r2SCAN predicts that Ba3Sr3As2PBr3 [Cm] ((010) in-plane biaxial strain of +2.4%) has a lowest optical phonon frequency at Γ (imaginary shown as negative) of 49.20 cm⁻¹, an average electronic part of the relative permittivity of 5.019 and a directionally averaged long-wavelength refractive index of 2.240.
r2SCAN gives MgRuGa [Pmmm] a lowest optical phonon frequency at Γ (imaginary shown as negative) of 147.5 cm⁻¹.
PET-OMat-S+D3(BJ) (machine-learned potential) predicts that ordered GaTe0.75Se0.25 [P3m1] (6 GPa) has a lowest optical phonon frequency at Γ (imaginary shown as negative) of 31.59 cm⁻¹.
PET-OMat-S+D3(BJ) (machine-learned potential) predicts that BeMg3Se2Te2 [Pmm2] has a lowest optical phonon frequency at Γ (imaginary shown as negative) of 32.53 cm⁻¹.
MACE-MPA-0 (machine-learned potential) gives Sc2HfInC [P4/mmm] (uniaxial [110] strain of +0.5%) a lowest optical phonon frequency at Γ (imaginary shown as negative) of 84.67 cm⁻¹.
r2SCAN+D3(BJ) gives In2SSe2 [R-3m] a lowest optical phonon frequency at Γ (imaginary shown as negative) of -112.6 cm⁻¹.
PET-OMat-S (machine-learned potential) gives MgRuIn [Pmmm] a lowest optical phonon frequency at Γ (imaginary shown as negative) of 115.9 cm⁻¹.
r2SCAN+D4 gives CdInGaSe2Te2 [C2] (at 4 GPa) a lowest optical phonon frequency at Γ (imaginary shown as negative) of 48.65 cm⁻¹, an average electronic part of the relative permittivity of 7.995 and a directionally averaged long-wavelength refractive index of 2.828.
r2SCAN gives AlB2N3 [P63mc] (at 4 GPa) a lowest optical phonon frequency at Γ (imaginary shown as negative) of 128.2 cm⁻¹, a directionally averaged lattice thermal conductivity κL at 300 K of 102.9 W/m-K, a 300 K lattice thermal conductivity (LTC) transverse to the c axis of 120.4 W/m-K, a c-axis lattice thermal conductivity at 300 K of 67.74 W/m-K and a κl,avg (300 K, no isotope scattering) of 109.3 W/m-K.
HSE06 predicts that NbPd2Al [P4/mmm] has a lowest optical phonon frequency at Γ (imaginary shown as negative) of 114.5 cm⁻¹.
PBEsol predicts that In2GaAlO6 [P-6m2] (+0.8% biaxial strain in the (0001) plane) has a lowest optical phonon frequency at Γ (imaginary shown as negative) of 87.78 cm⁻¹, a directionally averaged lattice thermal conductivity κL at 300 K of 19.35 W/m-K, a 300 K lattice thermal conductivity (LTC) transverse to the c axis of 20.28 W/m-K, a c-axis lattice thermal conductivity at 300 K of 17.50 W/m-K and a κl,avg (300 K, no isotope scattering) of 19.41 W/m-K.
r2SCAN predicts that HfTaPt10 [C2/m] ((001) in-plane biaxial strain of -1%) has a lowest optical phonon frequency at Γ (imaginary shown as negative) of 69.79 cm⁻¹.
PET-OMat-S (machine-learned potential) gives LaIrAu [P-6m2] a lowest optical phonon frequency at Γ (imaginary shown as negative) of 70.01 cm⁻¹.
LDA gives MoPtAl2 [P4/mmm] (remark: doubtful: differences from other cells or methods may come from unequal k-meshes, smearings or other settings) a lowest optical phonon frequency at Γ (imaginary shown as negative) of 112.7 cm⁻¹.
r2SCAN gives baddeleyite-type LuOF a lowest optical phonon frequency at Γ (imaginary shown as negative) of 71.98 cm⁻¹, an average electronic part of the relative permittivity of 3.141 and a directionally averaged long-wavelength refractive index of 1.772.
MACE-MPA-0 (machine-learned potential) predicts that Sr2NiCuSb2 [P-6m2] ((0001) in-plane biaxial strain of +1.2%) has a lowest optical phonon frequency at Γ (imaginary shown as negative) of 62.01 cm⁻¹.
r2SCAN predicts that In3GaP3Sb [R3m] (uniaxial [1-100] strain of -1.5%) has a lowest optical phonon frequency at Γ (imaginary shown as negative) of 39.57 cm⁻¹.
PET-OMat-S (machine-learned potential) gives HgS [P6_3mc] a lowest optical phonon frequency at Γ (imaginary shown as negative) of 15.04 cm⁻¹.
HSE06 predicts that L12 Ni3Mn has a lowest optical phonon frequency at Γ (imaginary shown as negative) of 207.1 cm⁻¹.
PET-OMat-S (machine-learned potential) gives LaMgNi2Ga2 [P-3m1] a lowest optical phonon frequency at Γ (imaginary shown as negative) of 81.91 cm⁻¹.
PBEsol gives LuRhAu2 [P4/mmm] a lowest optical phonon frequency at Γ (imaginary shown as negative) of 99.52 cm⁻¹.
LDA predicts that Zr2Sn3S10 [P-3m1] has a lowest optical phonon frequency at Γ (imaginary shown as negative) of 18.06 cm⁻¹.
PET-OMAD-S (machine-learned potential) predicts that ordered Cd0.2Hg0.8Se [I-4] has a lowest optical phonon frequency at Γ (imaginary shown as negative) of 20.58 cm⁻¹.
rev-vdW-DF2 predicts that KRhSe2 [R3m] ((0001) in-plane biaxial strain of +1.5%) has a lowest optical phonon frequency at Γ (imaginary shown as negative) of 100.6 cm⁻¹.